DFT results

When Pb4TeS2Se in Pmmm is calculated with r2SCAN (remark: doubtful: the cell and its end members may not have kept one structure), the energy of mixing from Pb4S3Se and Pb4Te3Se in the Pmmm structure is 42.96 meV/atom.